{"compound": "reaction Mo((CH3)3CN)2(C2H5)Cl* → Mo((CH3)3CN)2Cl* + C2H5* on Mo(110)", "method": "r²SCAN+rVV10//rev-vdW-DF2", "remark": "this method puts whole depositions too far uphill; a bond is so stretched that an adsorbate may be little more than its pieces", "energy change of the surface reaction, each species adsorbed on its own [eV]": -0.55}
{"compound": "amorphous SiO2 with 4.1×10¹⁴ OH/cm²", "system": "reaction [C2H3O2]* + AlMe2(OiPr) → Me* + [C2H3O2]AlMe(OiPr) (AlMe2(OiPr) = isopropoxodimethylaluminium) at a full inhibitor layer of acetic acid (bound by AcOH + OH* → C2H3O2* + H2O; 3.4 per nm²), supercell area of 1.45 nm²", "method": "rev-vdW-DF2//r²SCAN+rVV10", "remark": "not checked against measurements; one patch of a glass that a learned potential made; the slab has a lower form", "final-state energy with products adsorbed, relative to reactants at infinite separation [eV]": -1.82, "net reaction energy with reactants and products at infinite separation [eV]": -1.04}
{"compound": "clean ruthenium (0001) surface", "system": "reaction [C6H6N]* + Ru(PhEt)(Et-chd) → [C6H6N]Ru(PhEt)* + Et-chd (Ru(PhEt)(Et-chd) = (1-ethyl-1,4-cyclohexadiene)(ethylbenzene)ruthenium) at a full inhibitor layer of aniline (bound by aniline → C6H6N* + ½ H2; 1.9 per nm²), less one molecule per cell,, supercell area of 1.57 nm²", "method": "rev-vdW-DF2//r²SCAN+rVV10", "remark": "not checked against measurements; a spectator ligand has slipped on or left its metal", "final-state energy with products adsorbed, relative to reactants at infinite separation [eV]": -1.60}
{"compound": "CH2CHCHCH2O* + O* → CH2CHCHCHO* + OH* step on the (111) surface of Rh", "method": "r²SCAN+rVV10//rev-vdW-DF2", "remark": "not checked against measurements; the slab's lower magnetic state isn't used", "energy change of the surface reaction, each species adsorbed on its own [eV]": -0.37}